{"compound": "decomposition of surface-bound SiCl4 to surface-bound SiCl3 and chlorine adatom on Rh(211)", "method": "harmonic transition-state theory on optB88-vdW//rev-vdW-DF2", "remark": "the same calculation in rev-vdW-DF2 missed its lab check on barriers; the saddle is mainly another motion than the bond's breaking; further bonds break past the saddle", "log10 of the forward rate constant in s⁻¹ (200 °C)": 11.0, "log10 of the forward rate constant in s⁻¹ (300 °C)": 11.2, "log10 of the forward rate constant in s⁻¹ (400 °C)": 11.4, "log10 of the backward rate constant in s⁻¹ (300 °C, per site at unit coverages)": -6.7, "log10 of the reaction probability per collision from the gas (300 °C)": 0.0}
{"compound": "amorphous In-Ga oxide (In:Ga = 1:1)", "system": "Ga atom (with a share of the trapped electrons; neighbours O at 1.86, 1.91 and 1.93 Å; nearest metal Ga at 2.43 Å; 2.97 Å from the defect) at interstitial H (charge -1; as a hydroxyl; nearest metals Ga at 2.4 Å, In at 2.6 Å, Ga at 2.9 Å, Ga at 3.0 Å and Ga at 3.1 Å)", "method": "HSE06 on r2SCAN geometries", "remark": "such values missed their lab check; a learned potential made the glass; metals trap two of the electrons, and in HSE06 such forms are almost never as stable as charge +1; includes a lasting rearrangement of the glass; the sign means little, as η is near 1", "quadrupole coupling C_Q of ⁷¹Ga [MHz]": 17.5, "field-gradient asymmetry η": 0.95}
{"compound": "GaMe3 adsorbed on bare Ti(0001)", "system": "coverage 0.84 per nm², reacted: split into GaC2H5 (on Ti), CH3 (on Ti) and H (on Ti), 1 Ga-C and 1 C-H bonds opened", "method": "r2SCAN+rVV10", "remark": "this method missed its lab check; the slab's magnetism is unchecked; the slab's magnetism is probably much exaggerated; other products may be lower", "reactive adsorption energy from the gas (negative if exothermic) [eV]": -4.09}
{"compound": "amorphous SiO2 with 4.1 OH/nm²", "system": "reaction O-H* + TiCl4 → O-TiCl3* + HCl at a full inhibitor layer of bis(dimethylamino)dimethylsilane (bound by SiMe2(NMe2)2 + H* → SiC4H12N* + C2H7N; 2.1 per nm²), 1.45 nm² cell, gas at 10 Pa", "method": "transition-state theory on rev-vdW-DF2//r2SCAN+rVV10", "remark": "not checked against measurements; one patch of a glass that a learned potential made; the slab has a lower form; with estimated vibrations", "log10 of the net rate per site in s⁻¹, ignoring competing reactions (150 °C)": -2.0, "log10 of the net rate per site in s⁻¹, ignoring competing reactions (250 °C)": -1.7, "log10 of the net rate per site in s⁻¹, ignoring competing reactions (350 °C)": -1.5}